Relaxed structures from a DFT study of Ni(EtCp)2 adsorbed on hydroxylated α-Al2O3(0001), with 15.3 bridging OH per nm²

They can include metastable forms and reference structures, such as a clean host or a free molecule. Learned potentials proposed many of the starting structures, and made any amorphous part.

A slab (Al49C14H39NiO84, net moment 2 μB), relaxed in r2SCAN+rVV10 with the first 35 atoms held:
187
Lattice="12.5758 0 0 -6.2879 10.891 0 0 0 31" pbc="T T F"
Al 0.001 0 5
Al 8.085 1.556 5
Al 3.594 3.112 5
Al -0.897 4.668 5
Al 7.187 6.224 5
Al 2.696 7.78 5
Al -1.796 9.335 5
O 11.002 0.59 5.137
O 1.299 1.069 5.137
O 3.871 1.453 5.137
O 6.511 2.146 5.137
O 9.383 2.625 5.137
O -0.621 3.009 5.137
O 2.019 3.702 5.137
O 4.892 4.181 5.137
O 7.464 4.565 5.137
O -2.472 5.258 5.137
O 0.401 5.737 5.137
O 2.972 6.121 5.137
O 5.612 6.814 5.137
O -4.091 7.293 5.137
O -1.519 7.677 5.137
O 1.121 8.369 5.137
O 3.994 8.848 5.137
O 6.565 9.233 5.137
O -3.37 9.925 5.137
O -0.498 10.404 5.137
O 2.074 10.789 5.137
Al 5.391 1.038 6.002
Al 0.899 2.594 6.002
Al 8.984 4.149 6.002
Al 4.492 5.705 6.002
Al 0.001 7.261 6.002
Al -4.49 8.817 6.002
Al 3.594 10.373 6.002
Al 2.695 0.52 6.28
Al 10.78 2.075 6.281
Al 6.289 3.631 6.281
Al 1.798 5.187 6.281
Al -2.694 6.743 6.281
Al 5.391 8.299 6.281
Al 0.899 9.854 6.28
O 4.275 0.066 7.28
O 6.79 0.56 7.278
O 9.598 0.933 7.279
O -0.216 1.622 7.281
O 2.297 2.116 7.278
O 5.107 2.49 7.279
O 7.868 3.177 7.283
O 10.382 3.671 7.278
O 0.615 4.045 7.278
O 3.377 4.733 7.281
O 5.891 5.227 7.279
O 8.699 5.601 7.28
O -1.115 6.289 7.28
O 1.399 6.783 7.278
O 4.208 7.156 7.279
O 6.97 7.845 7.282
O -3.092 8.338 7.277
O -0.283 8.712 7.277
O 2.479 9.401 7.281
O 4.993 9.895 7.278
O -4.775 10.268 7.278
Al -1.795 9.335 8.148
Al 0.001 0 8.151
Al 8.086 1.554 8.153
Al 3.595 3.111 8.152
Al -0.897 4.667 8.15
Al 7.187 6.222 8.153
Al 2.697 7.778 8.15
Al 5.387 1.04 8.61
Al 0.897 2.596 8.611
Al 8.98 4.15 8.612
Al 4.49 5.706 8.613
Al -0.001 7.262 8.61
Al -4.495 8.817 8.611
Al 3.591 10.374 8.611
O 8.362 0.122 9.464
O 11.186 0.479 9.468
O 1.111 0.966 9.465
O 3.868 1.68 9.46
O 6.694 2.033 9.473
O 9.198 2.522 9.468
O -0.623 3.233 9.464
O 2.202 3.591 9.468
O 4.707 4.077 9.468
O 7.463 4.789 9.467
O -2.29 5.146 9.47
O 0.215 5.631 9.464
O 2.97 6.345 9.463
O 5.798 6.702 9.469
O 8.299 7.189 9.468
O -1.521 7.9 9.462
O 1.304 8.26 9.468
O 3.809 8.743 9.465
O 6.565 9.457 9.466
O -3.191 9.81 9.466
O -0.682 10.3 9.459
Al 2.693 0.519 10.383
Al 10.782 2.075 10.388
Al 6.29 3.63 10.392
Al 1.799 5.186 10.392
Al -2.696 6.743 10.386
Al 5.393 8.297 10.39
Al 0.899 9.855 10.387
Al 12.553 0.02 10.722
Al 8.066 1.579 10.725
Al 3.57 3.133 10.724
Al -0.919 4.686 10.72
Al 7.166 6.244 10.725
Al 2.677 7.798 10.719
Al -1.817 9.356 10.714
O 6.952 0.444 11.62
H 4.809 0.626 11.597
O 9.609 1.103 11.57
O -0.421 1.543 11.627
O 2.447 2 11.612
H 0.334 2.156 11.649
O 5.111 2.653 11.573
O 7.664 3.099 11.632
O -2.041 3.559 11.617
O 0.621 4.215 11.57
O 3.168 4.654 11.627
O 6.042 5.111 11.614
O 8.708 5.777 11.578
O -1.307 6.221 11.612
O 1.54 6.676 11.598
H -0.55 6.832 11.58
O 4.216 7.321 11.565
O 6.764 7.766 11.631
O -2.933 8.227 11.621
O -0.279 8.897 11.574
O 2.285 9.326 11.621
O 5.139 9.779 11.609
H 3.043 9.936 11.633
O -4.772 10.441 11.58
O -2.218 10.887 11.592
H 8.415 3.716 11.66
H 3.915 5.275 11.656
H 7.515 8.383 11.662
H 7.367 0.13 12.428
H 2.839 1.725 12.445
H -1.637 3.266 12.437
H 6.436 4.828 12.442
H -2.517 7.932 12.437
H 5.528 9.496 12.44
H 9.775 1.362 12.476
H 5.261 2.923 12.479
H 0.8 4.457 12.479
H 8.853 6.063 12.481
H 1.871 6.426 12.464
H 4.384 7.552 12.478
H -0.169 9.171 12.488
H -4.637 10.76 12.473
H 5.52 0.603 13.602
H -0.387 7.1 13.592
H 1.749 8.712 13.802
H -2.861 9.853 13.852
H -2.176 5.769 14.116
C 5.111 0.247 14.535
C 0.042 7.459 14.515
C 1.179 8.31 14.632
C -2.299 10.271 14.674
H -3.038 7.164 14.782
C -2.631 6.177 15.023
H 9.115 5.528 15.307
H 7.521 1.333 15.362
Ni -0.551 9.308 15.51
C 5.597 0.574 15.833
C -0.44 7.159 15.821
H 6.409 2.529 15.977
C 1.405 8.538 16.015
C 6.744 1.494 16.117
C -2.507 10.053 16.061
C -1.608 6.284 16.151
H -1.242 5.279 16.398
H 2.187 9.152 16.437
H -3.266 9.423 16.501
C 0.41 7.831 16.747
C -1.518 10.788 16.774
H -2.092 6.657 17.06
C 7.336 1.346 17.513
H 8.193 2.007 17.645
H 7.665 0.32 17.69
H 0.299 7.82 17.821
H -1.401 10.805 17.847
H 6.602 1.597 18.281

A slab (Al49C14H39NiO84, net moment 2 μB), relaxed in r2SCAN+rVV10 with the first 35 atoms held:
187
Lattice="12.5758 0 0 -6.2879 10.891 0 0 0 31" pbc="T T F"
Al 0.001 0 5
Al 8.085 1.556 5
Al 3.594 3.112 5
Al -0.897 4.668 5
Al 7.187 6.224 5
Al 2.696 7.78 5
Al -1.796 9.335 5
O 11.002 0.59 5.137
O 1.299 1.069 5.137
O 3.871 1.453 5.137
O 6.511 2.146 5.137
O 9.383 2.625 5.137
O -0.621 3.009 5.137
O 2.019 3.702 5.137
O 4.892 4.181 5.137
O 7.464 4.565 5.137
O -2.472 5.258 5.137
O 0.401 5.737 5.137
O 2.972 6.121 5.137
O 5.612 6.814 5.137
O -4.091 7.293 5.137
O -1.519 7.677 5.137
O 1.121 8.369 5.137
O 3.994 8.848 5.137
O 6.565 9.233 5.137
O -3.37 9.925 5.137
O -0.498 10.404 5.137
O 2.074 10.789 5.137
Al 5.391 1.038 6.002
Al 0.899 2.594 6.002
Al 8.984 4.149 6.002
Al 4.492 5.705 6.002
Al 0.001 7.261 6.002
Al -4.49 8.817 6.002
Al 3.594 10.373 6.002
Al 2.696 0.519 6.28
Al 10.78 2.075 6.281
Al 6.289 3.631 6.281
Al 1.797 5.187 6.281
Al -2.694 6.742 6.281
Al 5.39 8.298 6.281
Al 0.899 9.854 6.281
O 4.275 0.065 7.28
O 6.789 0.56 7.278
O 9.597 0.933 7.279
O -0.217 1.622 7.279
O 2.297 2.116 7.276
O 5.107 2.489 7.278
O 7.868 3.177 7.282
O 10.381 3.671 7.278
O 0.614 4.045 7.279
O 3.377 4.733 7.281
O 5.891 5.227 7.278
O 8.699 5.601 7.279
O -1.114 6.288 7.281
O 1.399 6.782 7.279
O 4.208 7.156 7.28
O 6.97 7.845 7.282
O -3.092 8.338 7.278
O -0.283 8.711 7.278
O 2.479 9.4 7.282
O 4.992 9.894 7.278
O -4.775 10.268 7.278
Al 0.001 0 8.148
Al 3.595 3.11 8.149
Al -1.795 9.333 8.149
Al 8.086 1.554 8.152
Al -0.898 4.666 8.152
Al 7.187 6.222 8.152
Al 2.696 7.777 8.154
Al 5.388 1.037 8.61
Al 0.896 2.596 8.61
Al 8.98 4.15 8.612
Al 4.489 5.706 8.613
Al -0.002 7.26 8.613
Al -4.495 8.816 8.611
Al 3.59 10.372 8.612
O 8.36 0.121 9.466
O 11.184 0.477 9.466
O 1.112 0.965 9.461
O 3.868 1.679 9.457
O 6.693 2.032 9.472
O 9.195 2.52 9.467
O -0.625 3.232 9.462
O 2.203 3.591 9.467
O 4.708 4.076 9.466
O 7.462 4.788 9.465
O -2.289 5.146 9.468
O 0.214 5.63 9.467
O 2.97 6.343 9.467
O 5.796 6.701 9.47
O 8.299 7.188 9.467
O -1.522 7.9 9.463
O 1.304 8.256 9.47
O 3.807 8.743 9.468
O 6.564 9.456 9.466
O -3.192 9.81 9.469
O -0.681 10.296 9.46
Al 2.695 0.519 10.386
Al 10.777 2.074 10.385
Al 6.291 3.629 10.39
Al 1.796 5.184 10.393
Al -2.694 6.742 10.388
Al 5.39 8.297 10.39
Al 0.9 9.851 10.391
Al 12.553 0.017 10.714
Al 8.062 1.575 10.725
Al 3.575 3.128 10.715
Al -0.921 4.689 10.724
Al 7.165 6.244 10.723
Al 2.673 7.798 10.727
Al -1.816 9.354 10.716
O 6.941 0.443 11.618
H 4.825 0.616 11.615
O 9.606 1.101 11.57
O -0.416 1.548 11.615
O 2.449 1.999 11.601
H 0.33 2.173 11.597
O 5.112 2.655 11.572
O 7.663 3.097 11.63
O -2.047 3.556 11.609
O 0.62 4.21 11.569
O 3.177 4.651 11.626
O 6.042 5.111 11.615
H 3.926 5.27 11.649
O 8.706 5.77 11.57
O -1.322 6.211 11.627
O 1.544 6.666 11.607
O 4.215 7.322 11.572
O 6.766 7.767 11.626
O -2.938 8.228 11.62
H 7.517 8.383 11.647
O -0.279 8.884 11.572
O 2.274 9.32 11.63
O 5.143 9.781 11.614
O -4.777 10.453 11.589
O -2.21 10.886 11.593
H 8.418 3.71 11.65
H -0.566 6.822 11.653
H 3.028 9.933 11.653
H 7.343 0.146 12.438
H -1.662 3.287 12.447
H 6.445 4.822 12.438
H -2.522 7.931 12.434
H 5.544 9.501 12.441
H 9.767 1.365 12.475
H 2.808 1.727 12.451
H 5.259 2.925 12.479
H 0.769 4.426 12.491
H 8.877 6.028 12.476
H 1.903 6.391 12.454
H 4.381 7.586 12.477
H -0.133 9.149 12.481
H -4.682 10.811 12.474
H 2.624 3.629 13.632
H -3.185 10.073 13.607
H 0.503 1.952 13.732
H 5.15 0.823 14.002
H 7.426 8.768 14.026
C 2.152 3.244 14.528
C 1.027 2.369 14.581
C -2.878 10.444 14.573
H 6.585 10.185 14.671
C 4.52 0.42 14.782
C 6.957 9.186 14.919
H 6.101 8.554 15.165
Ni 2.715 1.401 15.522
H 4.505 4.303 15.552
C -3.459 10.141 15.837
C 0.725 2.136 15.949
C 2.544 3.556 15.863
H 3.354 5.506 16.076
C -4.64 9.255 16.088
C 4.635 0.654 16.177
C 3.67 4.469 16.241
H -0.06 1.498 16.327
H -4.285 8.242 16.317
H 5.372 1.278 16.659
C 1.659 2.865 16.737
C -2.696 10.825 16.827
H -5.157 9.6 16.989
C 4.145 4.316 17.68
H 1.706 2.865 17.815
H 4.449 3.287 17.883
H 4.995 4.969 17.881
H -2.894 10.815 17.889
H 3.354 4.575 18.386
